Calculated properties

Within r2SCAN+rVV10, Gd₃CNH₂ (P3̄m1) is found to have a net spin moment of 3.0 Bohr magnetons per atom. K₂BaP₆ (P6/mcc) was studied in DFT (PBEsol), where its net spin moment equals 0.0 Bohr magnetons per atom.